Simulation summary

* Ce2Mn9Al8 (R-3m): r2SCAN meta-GGA calculated density 5.21 g/cm^3, ΔE vs. competing phases 21 meV per atom, cohesive energy 3.75 eV per atom, electronic density of states at the Fermi level N(EF) 0.60 per eV per atom
* Sc3Mg2NiPb3 (P63/mcm): r2SCAN meta-GGA calculated density 7.17 g/cm^3, ΔE vs. competing phases 61 meV per atom, cohesive energy 3.54 eV per atom, electronic density of states at the Fermi level N(EF) 0.45 per eV per atom
* Na2TeI6 (R-3): rev-vdW-DF2 calculated density 4.50 g/cm^3, ΔE vs. competing phases -11 meV per atom
* Sc3Ni3As2P (P-62m): GGA-PBE calculated density 6.06 g/cm^3, ΔE vs. competing phases 44 meV per atom, cohesive energy 5.05 eV per atom, electronic density of states at the Fermi level N(EF) 0.37 per eV per atom